Simulation summary

Formula & Symmetry & Case & Functional & Remark & Result & measured \\
\hline
Cd$_3$Se$_2$Te & No. 156 & -1.5% biaxial strain in the (0001) plane & SevenNet-0 (machine-learned potential) & - & softest optical mode frequency at q = 0 (negative if unstable) 17.61 1/cm & - \\
NbW3 & Immm & - & DFT-HSE06 & - & mean atomic volume 16.2 A^3/atom & - \\
YAlO3 & P21/m & - & DFT-PBEsol & - & static k value 8.9 & YAlO3 (Pnma): static permittivity 15.7 (at 10 GHz) \\
RbCd4P2As & R-3m & - & DFT-r2SCAN & - & softest optical mode frequency at q = 0 (negative if unstable) 37.01 1/cm & - \\
NbS & P-6m2 & +1% biaxial strain in the (10-10) plane & DFT-r2SCAN & - & softest optical mode frequency at q = 0 (negative if unstable) 340.4 1/cm & - \\
Cd$_4$SnTe$_5$ & No. 44 & - & BEEF-vdW & - & mean atomic volume 39.4 A^3/atom & - \\
HfSn$_2$SiO$_8$ & No. 35 & - & DFT-PBEsol & - & electron effective mass m* 0.31 mₑ & - \\
K$_2$PbSeSO$_8$ & No. 160 & - & DFT-HSE06 & - & theoretical density 4.449 g/cm^3; mean nearest-neighbour distance 1.811 Å; a-axis length 5.659 Å; average distance between S and its 4 nearest neighbours 1.481 Å; average distance between Se and its 4 nearest neighbours 1.638 Å & - \\
La$_2$Ge$_2$Se & No. 166 & at 8 GPa & DFT-PBEsol & - & N(E) within ~0.2 eV of E$_F$ 0.332 states/eV per atom & - \\
WC-type molybdenum monocarbide & - & +3% biaxial strain in the (10-10) plane & DFT (LDA) & - & softest optical mode frequency at q = 0 (negative if unstable) 476.7 1/cm & - \\
LuHgOS & No. 67 & - & WC & - & N(E) within ~0.2 eV of E$_F$ 0.651 states/eV per atom & - \\
Cu$_4$SnTe$_4$ & No. 121 & - & PET-OMAD-S (machine-learned potential) & - & mean atomic volume 24.1 A^3/atom & - \\
K$_2$YBiS$_4$ & No. 10 & - & DFT-r2SCAN & - & mean atomic volume 26.6 A^3/atom & - \\
LaZr$_3$Al$_8$ & No. 156 & - & AM05 & - & mean atomic volume 18.5 A^3/atom & - \\
ScAgS$_2$ & No. 113 & - & vdW-DF-C09 & - & hole eff. mass (directional harmonic avg.) 0.588 mₑ & - \\
AlSCl & No. 156 & +1.5% uniaxial strain along [1-100] & HSE06+D3 & - & calculated band gap E$_g$ 4.87 eV & - \\
CsNa$_2$SbSe$_2$S$_2$ & No. 42 & - & DFT-PBEsol & - & compression modulus 15 GPa & - \\
Ba$_2$ScFeO$_6$ & No. 225 & - & DFT-HSE06 & not the ground state & ΔE$_f$ -2.48 eV/atom & - \\
BeCdSn2P4 & I-4 & - & TASK & - & calculated band gap E$_g$ 1.51 eV & - \\
ordered Ga$_{0.5}$Al$_{0.5}$O & No. 166 & +2.4% uniaxial strain along [1-100] & DFT-HSE06 & doubtful & calculated lowest direct bandgap 0.954 eV & - \\
In$_2$NSb & No. 160 & - & DFT-PBEsol & without LO-TO splitting & maximum zone-center phonon frequency (no LO-TO splitting) 555 1/cm & - \\
RbLiZnO$_2$ & No. 119 & - & B3PW91 & - & calculated lowest direct bandgap 4.278 eV & - \\
rutile germanium dioxide & - & - & DFT-HSE06 & - & calculated lowest direct bandgap 3.736 eV & optical gap 5.35 eV (rutile, direct-allowed transition) \\
ordered MgZn$_{0.5}$Cd$_{0.5}$PtO$_4$ & No. 44 & +0.5% uniaxial strain along [010] & MACE-MPA-0+D3(BJ) (machine-learned potential) & - & strain energy per atom 0.161 meV per atom; applied uniaxial stress (σ > 0 for tension) 0.884 GPa & - \\